Computed values

* ScGe2SbTe5 in P3m1, neutral missing Te atom (v_Te) (next to 3 Sb), 36-site supercell, all Δμ = 0 relative to the elemental phases: LDA (remark: doubtful: it includes the strain energy of another functional's geometry) formation energy 1.88 eV
* HP3-SiS2, neutral interstitial S (S_i), sulfur-rich, 24 atoms/cell: PBE formation energy 1.48 eV
* CoNb4P in P4/mcc, neutral missing Nb atom (v_Nb), 24-site supercell, all Δμ = 0 relative to the elemental phases: PET-OMat-S (machine-learned potential) formation energy 2.86 eV
* CuPt-type GaInAs2, neutral In antisite on the Ga site (In_Ga), 28-site supercell, all Δμ = 0 relative to the elemental phases: r²SCAN (remark: doubtful: it includes the strain energy of another functional's geometry) formation energy 0.04 eV